Calculated properties

| crystal | symmetry | method | remark | harmonic average of the effective mass of holes over crystal directions [m_0] |
|---|---|---|---|---|
| ZnCN2 | R-3m | TASK | doubtful | 0.865 |